DFT results

| crystal | space group | case | method | substitution energy [eV] |
|---|---|---|---|---|
| monoclinic Tl4ZrS4 | C2/m | Cs on the Tl site (Cs_{Tl}) (4-fold site), 1 in 12 | rVV10 | -1.31 |